OH-terminated α-cristobalite SiO$_2$(101), 4.9 single SiOH/nm², reaction O-Cu(acac)* + H2O → O-Cu(OH)* + Hacac (co-reactant's ligand exchange; following O-H* + Cu(acac)2 → O-Cu(acac)* + Hacac; the grafted Cu is bonded to one O of the surface), 1.63 nm² cell / ωB97M-V//r²SCAN+rVV10 (remark: r2SCAN+rVV10 missed its lab check on barriers; a higher saddle may lie on the way; the saddle may be that of another motion) / barrier height referenced to the adsorbed state 1.25 eV / E$_{TS}$ relative to separated reactants 0.30 eV / backward barrier from the adsorbed products 0.07 eV / ΔE‡_overall, largest rise from any state to a subsequent one, desorption step included 2.00 eV